{"compound": "ScRu3Sn2", "space_group": "#164", "method": "r2SCAN", "shortest Ru–Sn bond length [Å]": 2.68, "shortest Sc–Ru bond length [Å]": 2.74}
{"compound": "CuMgIn2Te4", "space_group": "#121", "method": "r2SCAN+rVV10", "shortest Cu–Te bond length [Å]": 2.59, "shortest Mg–Te bond length [Å]": 2.81, "shortest In–Te bond length [Å]": 2.88}
{"compound": "RbAcZnTe3", "space_group": "P21/m", "method": "r2SCAN+rVV10", "shortest Zn–Te bond length [Å]": 2.61, "shortest Ac–Te bond length [Å]": 3.29, "shortest Rb–Te bond length [Å]": 3.64}
{"compound": "FeClF6", "space_group": "#4", "method": "r2SCAN+U+rVV10", "shortest Cl–F bond length [Å]": 1.64, "shortest Fe–F bond length [Å]": 1.92}